First-principles data

- LaZnSbO in P4/nmm, #129: the study of doping limits (r2SCAN, against HSE06's band edges) E$_{pin}$(p-type) − E$_{VBM}$ -0.97 eV, n-type Fermi-level limit below E$_C$ 0.03 eV